Computed values

1. thallium difluorophosphate [Cmcm, no. 63]: HSE06 calculated Eg (direct) 5.39 eV, calculated band-gap energy (incl. SOC) 5.05 eV, calculated minimum direct band gap with spin-orbit coupling 5.18 eV
2. Cs3NdMo3O12 [Pnma, no. 62]: r2SCAN mean atoms-in-molecules (AIM) charge on Cs 0.90 e, mean atoms-in-molecules (AIM) charge on Nd 2.34 e, mean atoms-in-molecules (AIM) charge on Mo 2.69 e, mean atoms-in-molecules (AIM) charge on O -1.09 e